Calculated properties

formula; space group; method; remark; refractive-index anisotropy Δn at 589 nm (when below the direct energy gap); n at 589 nm (for ħω < direct Eg)
LaSn3NbW3O16; P1; r2SCAN with independent particles and HSE06's gap, at 589 nm; -; 0.118; 2.24
Hf5Ca2O12; C2; r2SCAN with independent particles and HSE06's gap, at 589 nm; -; 0.127; 2.01
UKS3; Pnma; r2SCAN with independent particles and HSE06's gap, at 589 nm; -; 0.193; 2.56
Lu2Pb4O7; P2_1; r2SCAN with independent particles and HSE06's gap, at 589 nm; -; 0.040; 2.34
Li2Tl12TiNb6O24; C2/m; r2SCAN with independent particles and HSE06's gap, at 589 nm; -; 0.080; 2.21
Zn3Si4H4Br6; P-3m1; r2SCAN+rVV10 with independent particles and HSE06's gap, at 589 nm; -; 0.339; 2.27
Zn2BeO3; Imm2; r2SCAN with independent particles and HSE06's gap, at 589 nm; -; 0.026; 1.89
DyHS; P6_3/mmc; r2SCAN+rVV10 with independent particles and HSE06's gap, at 589 nm; 4f levels left out; 0.126; 2.76